First-principles data

Q: What does r2SCAN with HSE06's shift give for a-La₀.₆₃Nb₀.₃₇O₁.₈₇ (remark: a learned potential made the glass)?
A: The theoretical Tauc-plot optical bandgap is 4.75 eV and the refractive index at 633 nm is 2.091.

Task: estimate the r2SCAN with HSE06's shift result for a-Zr₀.₅La₀.₂₅Nb₀.₂₅O₂ (remark: a learned potential made the glass).
Answer: theoretical Tauc-plot optical bandgap 4.61 eV and refractive index at 633 nm 2.144

Q: What does r2SCAN+rVV10 give for amorphous Si56Zr23B21 oxide (remark: a learned potential made the glass)?
A: The mass density is 2.838 g/cm³, the Young's modulus (Y) is 60.2 GPa, the average cation coordination number is 4.14, the mean bond length is 1.712 Å and the E_form is -3.01 eV atom⁻¹.

Task: estimate the DFT (r2SCAN) result for amorphous Si65Ba35 oxynitride with 50% N (remark: a learned potential made the glass).
Answer: static relative permittivity 11.3

Q: What does DFT (r2SCAN) give for a-Zn₀.₆₉W₀.₂Ge₀.₁₁O₁.₅₁ (remark: a learned potential made the glass)?
A: The static relative permittivity is 11.8.

Task: estimate the r2SCAN with HSE06's shift result for a-SiBOxNy (Si:B = 78:22, O:N = 22:78) (remark: a learned potential made the glass).
Answer: theoretical Tauc-plot optical bandgap 4.69 eV and refractive index at 633 nm 1.921

Task: estimate the r2SCAN with HSE06's shift result for a-Si₀.₅Al₀.₂₄Y₀.₁₆Ca₀.₁O₁.₇ (remark: a learned potential made the glass).
Answer: theoretical Tauc-plot optical bandgap 6.50 eV and refractive index at 633 nm 1.643

Task: estimate the r2SCAN+rVV10 result for a-La₀.₅Ti₀.₄₂Zr₀.₀₈O₁.₇₅ (remark: a learned potential made the glass).
Answer: mass density 5.346 g/cm³, Young's modulus (Y) 97.7 GPa, average cation coordination number 6.51, mean bond length 2.283 Å and E_form -3.62 eV atom⁻¹